CsNpBr6 (space group R-3m) by r2SCAN+U → abs(C_Q) for Br 122 MHz, highest ν_NQR(Br) 61.6 MHz
NiRh5Al4 (space group P4/mmm) by r²SCAN → ρλ product along the least favorable axis 33.5 ×10⁻¹⁶ Ω m², transport spin polarization 35 %